Simulation summary

* K$_2$CuP in Cmcm, No. 63, neutral K vacancy (V$_\text{K}$), supercell size: 32 atoms: LDA (remark: doubtful) net spin moment of the cell 0.203 μB, largest spin moment on one atom 0.038 μB